Relaxed structures from a DFT study of a Ge dangling bond (backed by three Ge) near the interface of Al2O3 on Ge(001)

They can include metastable forms and reference structures, such as a clean host or a free molecule. Learned potentials proposed many of the starting structures, and made any amorphous part.

A reaction's end (Al52Ge96H4O90), relaxed in r2SCAN:
242
Lattice="11.3521 0 0 0 11.3521 0 0.9681 0.4424 29.8057" pbc="T T T"
O 8.528 8.738 0.082
Ge 5.035 10.558 0.431
Ge 2.073 1.955 0.517
Ge 4.406 4.224 0.474
Ge 7.487 1.414 0.689
Ge 10.61 4.865 0.741
Ge 1.088 6.532 0.813
Ge 7.47 7.432 0.832
Ge 9.888 9.699 0.874
Ge 3.367 0.309 1.89
Ge 5.987 2.926 1.917
Ge 0.318 3.024 1.926
Ge 3.094 5.731 1.956
Ge 5.849 8.787 1.989
Ge 8.863 5.843 2.105
Ge 0.254 8.463 2.074
Ge 8.79 0.056 2.19
Ge 1.776 10.106 3.224
Ge 4.489 7.237 3.342
Ge 10.309 1.537 3.392
Ge 7.36 4.393 3.375
Ge 4.655 1.58 3.503
Ge 1.784 4.293 3.469
Ge 7.36 9.987 3.546
Ge 10.208 7.216 3.627
Ge 0.387 0.117 4.786
Ge 8.827 2.955 4.787
Ge 5.957 5.834 4.791
Ge 3.107 8.665 4.771
Ge 6.007 0.113 4.912
Ge 3.184 2.929 4.912
Ge 0.339 5.73 4.876
Ge 8.793 8.63 4.983
Ge 1.727 7.221 6.248
Ge 1.763 1.498 6.298
Ge 7.448 1.54 6.279
Ge 10.248 4.335 6.263
Ge 4.586 4.405 6.269
Ge 7.371 7.177 6.316
Ge 4.55 10.029 6.25
Ge 10.28 10.085 6.262
Ge 8.868 0.13 7.704
Ge 0.313 2.927 7.69
Ge 6.008 2.963 7.674
Ge 8.832 5.749 7.683
Ge 3.158 5.811 7.681
Ge 0.304 8.621 7.675
Ge 5.962 8.628 7.697
Ge 3.177 11.431 7.702
Ge 4.606 1.514 9.11
Ge 10.271 1.531 9.141
Ge 7.436 4.339 9.109
Ge 1.746 4.362 9.107
Ge 4.567 7.208 9.118
Ge 10.241 7.183 9.108
Ge 1.739 10.021 9.083
Ge 7.418 10.041 9.106
Ge 3.155 2.906 10.526
Ge 8.824 2.921 10.549
Ge 6.017 5.777 10.48
Ge 11.677 5.777 10.545
Ge 3.129 8.616 10.508
Ge 8.811 8.589 10.528
Ge 0.366 11.453 10.502
Ge 6.043 11.48 10.561
Ge 4.632 4.331 11.874
Ge 10.252 4.327 11.95
Ge 4.538 10.047 11.891
Ge 10.273 10.05 11.861
Ge 1.75 1.48 12.002
Ge 1.734 7.232 11.974
Ge 7.38 7.159 11.969
Ge 7.463 1.529 12.051
Ge 3.214 5.734 13.249
Ge 5.907 8.624 13.3
Ge 11.611 2.853 13.402
Ge 5.985 2.975 13.421
Ge 8.819 5.709 13.372
Ge 11.643 8.709 13.351
Ge 3.21 11.425 13.433
Ge 8.952 11.398 13.384
Ge 1.824 4.282 14.628
Ge 7.31 10.092 14.63
Ge 4.548 7.125 14.749
Ge 10.204 7.261 14.689
Ge 4.773 1.362 14.868
Ge 7.572 4.179 14.91
Ge 1.721 10.068 14.891
Ge 10.335 1.414 15.011
Ge 11.781 5.842 15.832
Ge 6.334 5.979 16.008
Ge 8.557 8.557 16.003
Ge 3.094 2.748 16.097
Ge 2.831 8.28 16.138
Ge 8.325 2.121 16.21
Ge 6.478 0.259 16.399
Ge 0.683 0.339 16.547
O 7.474 7.222 16.701
O 1.509 7.026 16.832
H 11.069 5.142 17.003
O 1.759 1.864 17.092
H 5.542 2.445 17.131
O 6.072 3.21 17.389
O 9.089 9.492 17.359
O 3.553 9.119 17.459
O 3.464 3.593 17.658
O 5.734 5.882 17.729
O 8.681 2.401 18.017
O 11.671 10.999 18.081
O 6.442 9.18 18.175
Al 5.092 4.341 18.454
Al 6.582 7.379 18.526
Al 1.804 3.154 18.573
Al 0.96 6.78 18.586
Al 4.752 9.194 18.678
Al 7.035 2.483 18.929
O 1.618 5.105 18.861
O 11.379 3.073 18.967
Al 8.348 9.393 18.971
O 5.8 1.285 19.077
O 1.256 8.341 19.193
O 10.713 6.24 19.328
O 8.107 7.611 19.397
Al 11.679 9.788 19.383
Al 9.84 2.246 19.527
O 5.035 7.702 19.575
O 6.532 4.005 19.685
O 10.043 9.184 19.832
O 4.283 4.823 19.903
O 4.429 10.441 19.893
Al 11.18 4.611 20.018
O 7.694 10.688 20.007
Al 6.01 11.331 20.139
O 2.445 3.025 20.239
O 8.068 1.948 20.316
Al 9.751 7.458 20.329
Al 2.624 4.943 20.389
O 10.217 0.727 20.549
O 9.745 3.769 20.668
O 1.332 10.721 20.688
O 2.901 6.606 21.101
Al 3.077 10.501 21.071
Al 5.602 4.441 21.155
Al 8.47 0.345 21.344
O 0.997 4.993 21.323
Al 4.485 7.505 21.257
Al 11.576 0.456 21.643
Al 8.394 3.148 21.602
O 5.617 6.143 21.709
O 11.129 7.422 21.726
O 8.748 6.97 21.811
Al 2.692 2.387 21.875
Al 1.349 6.655 21.945
O 6.269 11.611 21.908
O 3.436 0.672 21.999
O 3.502 9.017 21.984
O 4.569 3.28 22.064
O 6.239 8.529 22.105
O 0.937 1.901 22.325
O 7.233 4.231 22.326
Al 7.046 6.989 22.279
O 8.779 1.696 22.562
O 8.467 10.364 22.675
Al 4.926 0.651 23.01
Al 10.001 7.113 23.058
Al 6.756 9.86 23.124
O 11.245 10.896 23.147
O 2.557 3.266 23.485
O 1.685 6.743 23.604
Al 3.855 9.102 23.739
Al 4.279 3.466 23.812
O 5.12 10.418 23.808
O 7.379 6.45 23.95
Al 0.875 2.703 24.048
Al 9.736 10.262 23.968
Al 7.091 4.596 24.099
O 10.359 5.795 24.232
O 9.96 8.467 24.18
O 4.818 1.836 24.306
Al 8.843 1.846 24.279
O 10.271 2.905 24.424
O 4.432 7.63 24.373
O 5.284 4.789 24.512
Al 1.033 10.919 24.547
O 7.354 2.776 24.573
O 2.583 10.033 24.626
Al 12.106 5.934 24.729
O 7.118 9.124 24.845
O 1.3 1.24 25.046
O 9.007 11.581 24.993
O 0.857 4.246 25.178
Al 9.915 4.409 25.396
Al 4.884 6.364 25.426
Al 7.633 7.471 25.376
O 11.206 10.07 25.576
O 8.137 4.724 25.676
Al 10.703 8.263 25.942
Al 5.158 1.472 26.047
O 11.995 6.979 26.153
O 6.565 11.736 26.186
Al 7.285 3.252 26.336
Al 6.414 9.978 26.29
O 3.709 0.578 26.45
O 9.033 7.64 26.417
Al 3.228 10.144 26.36
O 6.326 6.888 26.466
O 2.755 3.097 26.643
O 3.756 5.882 26.702
Al 8.381 11.687 26.739
Al 2.112 1.442 26.752
O 5.632 2.989 26.812
O 8.491 2.156 26.926
O 4.864 9.599 26.949
Al 0.903 3.841 26.956
O 10.439 4.058 27.048
O 2.74 8.507 26.961
O 1.682 10.973 27.221
Al 2.132 6.831 27.27
O 7.909 9.966 27.333
Al 11.255 10.577 27.434
O 11.929 2.17 27.486
Al 3.467 4.344 27.599
O 9.976 11.75 27.572
O 10.702 8.914 27.654
Al 10.132 2.279 27.768
O 1.775 5.084 27.864
Al 8.975 8.667 27.957
Al 6.391 6.82 28.275
Al 3.872 8.612 28.429
O 6.243 5.18 28.864
O 7.997 7.452 28.902
H 5.561 10.505 28.887
O 2.606 1.361 28.984
O 2.546 7.321 28.972
Al 2.129 11.041 28.991
O 5.242 7.787 29.061
H 10.993 5.03 29.176
O 11.765 10.792 29.302
O 9.616 2.593 29.439
O 3.962 3.767 29.356
O 3.292 9.921 29.448
O 7.333 0.731 29.668

A reaction's end (Al52Ge96H4O90), relaxed in r2SCAN:
242
Lattice="11.3521 0 0 0 11.3521 0 0.9681 0.4424 29.8057" pbc="T T T"
O 8.52 8.748 0.076
Ge 5.021 10.578 0.424
Ge 2.059 1.962 0.522
Ge 4.397 4.235 0.483
Ge 7.476 1.427 0.689
Ge 10.594 4.886 0.74
Ge 1.077 6.547 0.817
Ge 7.458 7.447 0.835
Ge 9.876 9.711 0.877
Ge 3.356 0.326 1.892
Ge 5.977 2.942 1.919
Ge 0.299 3.039 1.922
Ge 3.08 5.746 1.96
Ge 5.832 8.806 1.98
Ge 8.849 5.862 2.107
Ge 0.24 8.478 2.077
Ge 8.775 0.071 2.19
Ge 1.756 10.13 3.222
Ge 4.47 7.262 3.338
Ge 10.286 1.56 3.391
Ge 7.34 4.417 3.374
Ge 4.638 1.603 3.502
Ge 1.762 4.312 3.468
Ge 7.338 10.007 3.542
Ge 10.189 7.239 3.629
Ge 0.366 0.143 4.782
Ge 8.804 2.983 4.784
Ge 5.936 5.862 4.787
Ge 3.085 8.692 4.766
Ge 5.987 0.137 4.909
Ge 3.165 2.952 4.91
Ge 0.318 5.754 4.874
Ge 8.773 8.657 4.98
Ge 1.701 7.252 6.241
Ge 4.522 10.062 6.245
Ge 1.737 1.528 6.294
Ge 7.422 1.572 6.274
Ge 4.563 4.434 6.262
Ge 10.219 4.367 6.26
Ge 7.345 7.209 6.311
Ge 10.257 10.115 6.259
Ge 8.844 0.167 7.696
Ge 0.283 2.959 7.678
Ge 5.982 2.995 7.671
Ge 3.132 5.842 7.668
Ge 8.806 5.789 7.68
Ge 0.279 8.653 7.673
Ge 5.935 8.664 7.687
Ge 3.149 11.464 7.7
Ge 4.571 1.556 9.107
Ge 10.243 1.57 9.134
Ge 1.709 4.402 9.089
Ge 7.409 4.378 9.102
Ge 4.534 7.246 9.102
Ge 10.207 7.227 9.11
Ge 1.709 10.058 9.081
Ge 7.384 10.088 9.09
Ge 3.102 2.947 10.512
Ge 8.803 2.968 10.543
Ge 5.981 5.819 10.463
Ge 11.647 5.813 10.536
Ge 3.101 8.649 10.5
Ge 8.777 8.653 10.519
Ge 11.684 11.492 10.496
Ge 6.015 0.174 10.551
Ge 4.57 4.39 11.842
Ge 7.34 7.216 11.94
Ge 4.515 10.081 11.872
Ge 10.219 10.122 11.867
Ge 1.701 1.525 11.999
Ge 7.438 1.578 12.036
Ge 10.251 4.35 11.956
Ge 1.697 7.271 11.966
Ge 3.166 5.776 13.257
Ge 8.806 5.786 13.313
Ge 5.884 8.676 13.298
Ge 11.603 8.765 13.323
Ge 5.936 3.041 13.355
Ge 3.171 11.455 13.394
Ge 8.955 11.518 13.416
Ge 11.556 2.853 13.451
Ge 1.804 4.295 14.643
Ge 7.285 10.187 14.593
Ge 10.182 7.304 14.675
Ge 4.718 1.434 14.79
Ge 7.487 4.325 14.806
Ge 4.471 7.211 14.752
Ge 1.625 10.165 14.859
Ge 10.125 1.631 15.158
Ge 11.721 5.843 15.819
Ge 6.266 6.072 15.984
Ge 8.538 8.634 15.968
Ge 3.128 2.765 16.098
Ge 2.692 8.338 16.089
Ge 6.352 0.409 16.295
Ge 7.901 2.408 16.362
Ge 0.584 0.418 16.558
O 7.412 7.33 16.689
O 1.419 7.056 16.822
H 10.995 5.153 16.987
O 1.786 1.88 17.103
H 6.352 9.727 17.269
O 6.364 3.179 17.378
O 8.938 9.595 17.372
O 3.338 9.125 17.485
O 3.572 3.553 17.647
O 5.774 5.88 17.731
O 6.125 9.168 18.035
O 8.7 2.336 18.06
O 11.755 10.907 18.058
Al 5.242 4.237 18.385
Al 6.579 7.387 18.501
Al 1.855 3.124 18.564
Al 0.996 6.733 18.582
Al 4.477 9.124 18.732
O 1.678 5.074 18.818
Al 7.036 2.411 18.954
O 11.419 3.031 18.988
O 5.78 1.243 19.148
Al 8.601 9.424 19.07
O 10.74 6.195 19.324
O 1.35 8.254 19.283
O 8.106 7.707 19.365
Al 11.826 9.748 19.39
Al 9.849 2.21 19.52
O 5.073 7.726 19.602
O 6.602 3.941 19.741
O 4.364 4.783 19.823
O 10.185 9.127 19.844
O 4.382 10.404 19.928
Al 11.208 4.553 20.026
O 7.693 10.613 20.004
O 2.496 3.004 20.229
Al 5.996 11.265 20.156
O 8.073 1.876 20.346
Al 2.711 4.917 20.338
Al 9.825 7.401 20.349
O 10.223 0.679 20.547
O 9.758 3.729 20.669
O 1.362 10.705 20.715
Al 5.615 4.417 21.133
O 2.981 6.558 21.116
Al 3.084 10.496 21.149
O 1.058 4.965 21.283
Al 4.544 7.495 21.31
Al 8.464 0.327 21.363
Al 8.389 3.119 21.592
Al 11.58 0.446 21.65
O 5.662 6.113 21.694
O 11.162 7.358 21.734
O 8.774 6.959 21.788
Al 2.712 2.39 21.879
Al 1.406 6.608 21.932
O 6.278 11.534 21.93
O 3.454 0.667 22.039
O 3.509 8.993 22.022
O 4.567 3.293 22.067
O 6.237 8.488 22.118
O 0.952 1.892 22.321
O 7.265 4.216 22.346
Al 7.078 6.955 22.282
O 8.792 1.674 22.576
O 8.481 10.327 22.671
Al 4.943 0.623 23.041
Al 10.021 7.084 23.064
Al 6.761 9.834 23.128
O 11.257 10.884 23.153
O 2.57 3.248 23.501
O 1.716 6.703 23.597
Al 4.294 3.459 23.818
Al 3.858 9.077 23.776
O 5.127 10.389 23.836
O 7.422 6.436 23.949
Al 9.748 10.243 23.973
Al 0.889 2.688 24.056
Al 7.114 4.576 24.107
O 10.378 5.773 24.231
O 9.983 8.446 24.173
O 4.842 1.83 24.312
Al 8.857 1.832 24.29
O 10.289 2.886 24.432
O 4.45 7.598 24.374
O 5.306 4.777 24.522
O 7.369 2.76 24.584
O 2.588 10.021 24.641
Al 1.039 10.91 24.56
Al 12.127 5.917 24.729
O 7.133 9.106 24.844
O 9.015 11.56 24.994
O 1.311 1.228 25.055
O 0.866 4.232 25.187
Al 9.933 4.392 25.4
Al 4.898 6.341 25.44
Al 7.65 7.455 25.382
O 11.21 10.057 25.581
O 8.154 4.712 25.682
Al 10.717 8.251 25.946
Al 5.174 1.465 26.059
O 12.011 6.972 26.145
O 6.576 11.722 26.186
Al 7.301 3.24 26.344
Al 6.423 9.965 26.288
O 9.049 7.631 26.419
Al 3.235 10.143 26.375
O 3.72 0.575 26.456
O 6.341 6.874 26.468
O 2.762 3.093 26.657
O 3.763 5.874 26.712
Al 8.392 11.671 26.741
Al 2.123 1.437 26.767
O 5.651 2.977 26.823
O 8.508 2.141 26.921
O 4.872 9.589 26.944
Al 0.909 3.833 26.966
O 2.748 8.501 26.964
O 10.448 4.049 27.055
O 1.691 10.966 27.228
Al 2.137 6.827 27.275
O 7.918 9.952 27.331
Al 11.264 10.566 27.444
O 11.935 2.16 27.493
Al 3.465 4.344 27.616
O 9.983 11.736 27.577
O 10.717 8.899 27.661
Al 10.139 2.268 27.775
O 1.774 5.082 27.869
Al 8.987 8.659 27.963
Al 6.398 6.816 28.28
Al 3.877 8.604 28.436
O 6.236 5.179 28.867
O 8.003 7.448 28.904
H 5.546 10.534 28.876
O 2.61 1.358 28.986
O 2.552 7.317 28.976
Al 2.132 11.038 29.002
O 5.252 7.788 29.062
H 10.979 5.059 29.173
O 11.768 10.792 29.306
O 9.612 2.595 29.437
O 3.955 3.771 29.364
O 3.298 9.917 29.448
O 7.322 0.749 29.661

A reaction's end (Al52Ge96H4O90), relaxed in r2SCAN:
242
Lattice="11.3521 0 0 0 11.3521 0 0.9681 0.4424 29.8057" pbc="T T T"
O 8.531 8.765 0.074
Ge 5.035 10.574 0.432
Ge 2.078 1.962 0.505
Ge 4.413 4.234 0.469
Ge 7.503 1.421 0.696
Ge 10.601 4.876 0.727
Ge 1.082 6.54 0.804
Ge 7.473 7.458 0.824
Ge 9.893 9.721 0.867
Ge 3.364 0.323 1.888
Ge 5.991 2.938 1.909
Ge 0.31 3.03 1.905
Ge 3.09 5.739 1.944
Ge 5.844 8.8 1.983
Ge 8.858 5.859 2.093
Ge 0.252 8.474 2.063
Ge 8.788 0.061 2.2
Ge 1.77 10.12 3.215
Ge 4.48 7.249 3.329
Ge 10.304 1.552 3.385
Ge 7.354 4.411 3.365
Ge 4.652 1.595 3.495
Ge 1.773 4.302 3.453
Ge 7.35 9.994 3.546
Ge 10.202 7.231 3.615
Ge 0.379 0.13 4.776
Ge 8.818 2.971 4.776
Ge 5.946 5.849 4.779
Ge 3.097 8.678 4.759
Ge 5.996 0.127 4.908
Ge 3.173 2.942 4.899
Ge 0.329 5.741 4.863
Ge 8.784 8.637 4.976
Ge 1.713 7.235 6.234
Ge 4.534 10.044 6.24
Ge 10.267 10.099 6.25
Ge 1.751 1.512 6.286
Ge 7.435 1.559 6.269
Ge 4.57 4.421 6.253
Ge 10.234 4.35 6.252
Ge 7.357 7.189 6.307
Ge 8.853 0.144 7.691
Ge 0.296 2.939 7.674
Ge 5.988 2.982 7.66
Ge 3.142 5.825 7.667
Ge 8.815 5.762 7.672
Ge 0.288 8.634 7.662
Ge 5.947 8.643 7.683
Ge 3.157 11.443 7.692
Ge 4.586 1.532 9.093
Ge 10.253 1.546 9.127
Ge 1.724 4.378 9.089
Ge 7.411 4.36 9.098
Ge 4.548 7.226 9.101
Ge 10.22 7.199 9.094
Ge 1.716 10.036 9.074
Ge 7.399 10.058 9.091
Ge 3.127 2.92 10.506
Ge 8.795 2.932 10.528
Ge 5.998 5.806 10.472
Ge 11.652 5.789 10.528
Ge 3.11 8.63 10.492
Ge 8.79 8.607 10.514
Ge 6.021 11.498 10.541
Ge 11.691 11.465 10.495
Ge 4.601 4.353 11.843
Ge 10.217 4.34 11.926
Ge 4.518 10.066 11.869
Ge 10.24 10.066 11.858
Ge 1.727 1.492 11.988
Ge 7.438 1.541 12.034
Ge 1.708 7.247 11.951
Ge 7.359 7.192 11.966
Ge 3.184 5.75 13.224
Ge 5.895 8.675 13.299
Ge 11.621 8.721 13.333
Ge 11.561 2.854 13.372
Ge 5.954 3.001 13.379
Ge 8.796 5.727 13.356
Ge 3.2 11.441 13.415
Ge 8.911 11.407 13.386
Ge 1.763 4.3 14.577
Ge 4.516 7.165 14.709
Ge 10.179 7.279 14.676
Ge 7.267 10.143 14.684
Ge 4.754 1.406 14.839
Ge 7.513 4.211 14.878
Ge 1.694 10.085 14.869
Ge 10.274 1.44 15.002
Ge 11.756 5.86 15.825
Ge 3.024 2.728 15.989
Ge 6.304 6.025 15.954
Ge 8.538 8.573 15.999
Ge 2.805 8.297 16.119
Ge 8.274 2.211 16.196
Ge 6.429 0.396 16.389
Ge 0.635 0.33 16.53
O 7.473 7.212 16.689
O 1.503 7.03 16.819
H 11.063 5.154 17.005
O 1.742 1.842 17.053
O 3.548 9.125 17.441
O 9.107 9.468 17.367
O 3.377 3.624 17.522
O 6.09 3.224 17.591
O 5.651 5.928 17.659
O 8.735 2.498 17.952
O 11.684 10.966 18.072
Al 4.928 4.348 18.174
O 6.452 9.155 18.173
Al 1.796 3.158 18.529
Al 6.582 7.355 18.514
Al 1.001 6.739 18.59
Al 4.756 9.167 18.647
H 4.992 1.383 18.812
O 1.73 5.101 18.826
Al 7.088 2.586 18.889
O 11.41 3.06 18.968
Al 8.375 9.334 18.974
O 1.285 8.304 19.199
O 10.757 6.183 19.334
O 5.774 1.34 19.369
O 8.122 7.555 19.377
Al 11.701 9.751 19.375
Al 9.863 2.21 19.51
O 5.034 7.694 19.569
O 4.456 4.703 19.8
O 10.068 9.129 19.831
O 4.446 10.44 19.859
O 7.704 10.601 20.04
O 8.142 1.761 20.139
O 6.945 3.874 20.103
Al 11.168 4.554 20.058
O 2.533 2.97 20.164
Al 2.753 4.879 20.33
Al 9.779 7.401 20.33
Al 6.053 11.183 20.256
O 10.287 0.684 20.554
O 9.727 3.706 20.639
O 1.368 10.686 20.673
O 2.976 6.522 21.087
Al 3.097 10.483 21.07
Al 5.668 4.445 21.184
Al 8.573 0.338 21.302
O 1.078 4.899 21.28
Al 4.518 7.5 21.262
Al 8.17 3.215 21.374
Al 11.638 0.43 21.64
O 5.642 6.151 21.688
O 11.171 7.322 21.721
O 8.766 6.974 21.819
Al 2.706 2.403 21.86
Al 1.401 6.548 21.927
O 3.446 0.662 21.992
O 3.529 8.999 21.974
O 6.226 11.507 21.981
O 4.528 3.353 22.053
O 6.263 8.527 22.114
O 0.965 1.898 22.295
Al 7.068 6.972 22.308
O 8.612 1.767 22.447
O 7.25 4.282 22.46
O 8.505 10.382 22.662
Al 4.886 0.605 23.068
Al 10.027 7.098 23.061
Al 6.771 9.882 23.121
O 11.272 10.894 23.142
O 2.553 3.253 23.489
O 1.732 6.658 23.586
Al 3.851 9.077 23.747
Al 4.273 3.491 23.814
O 5.101 10.387 23.869
Al 0.869 2.694 24.034
O 7.38 6.475 23.99
Al 9.753 10.275 23.974
Al 8.803 1.878 24.156
Al 7.105 4.606 24.175
O 10.37 5.792 24.243
O 9.994 8.469 24.164
O 4.82 1.855 24.294
O 10.264 2.89 24.375
O 4.435 7.61 24.367
O 5.282 4.793 24.546
O 7.351 2.766 24.646
O 2.577 10.016 24.622
Al 1.039 10.917 24.553
Al 12.118 5.918 24.731
O 7.144 9.161 24.843
O 9.008 11.636 24.949
O 1.303 1.238 25.04
O 0.842 4.227 25.178
Al 9.929 4.381 25.385
Al 4.901 6.367 25.439
Al 7.64 7.509 25.389
O 11.195 10.082 25.569
O 8.156 4.722 25.721
Al 10.716 8.265 25.937
Al 5.164 1.501 26.043
O 12.02 6.987 26.138
O 6.567 0.411 26.175
Al 6.422 10.01 26.286
O 3.72 0.581 26.424
Al 7.294 3.251 26.392
O 9.046 7.668 26.416
Al 3.248 10.145 26.353
O 6.334 6.918 26.477
O 2.768 3.094 26.621
Al 2.124 1.441 26.742
O 3.779 5.886 26.717
Al 8.394 11.725 26.71
O 5.613 3.017 26.834
O 2.77 8.502 26.95
O 8.461 2.164 27.05
Al 0.918 3.83 26.956
O 10.451 4.03 27.044
O 4.882 9.614 26.962
O 1.698 10.967 27.212
Al 2.153 6.825 27.265
O 7.926 9.999 27.319
Al 11.268 10.586 27.426
O 9.997 0.41 27.534
O 11.955 2.164 27.502
Al 3.503 4.328 27.58
O 10.723 8.921 27.653
Al 10.147 2.276 27.789
O 1.795 5.076 27.851
Al 8.988 8.699 27.951
Al 6.398 6.839 28.282
Al 3.88 8.616 28.432
O 6.264 5.196 28.869
O 8.002 7.484 28.895
H 5.561 10.527 28.885
O 2.642 1.359 28.969
O 2.539 7.333 28.966
Al 2.138 11.047 28.985
O 5.242 7.79 29.078
H 10.985 5.051 29.16
O 11.771 10.819 29.296
O 3.975 3.77 29.35
O 9.684 2.571 29.483
O 3.293 9.922 29.452
O 7.34 0.742 29.683
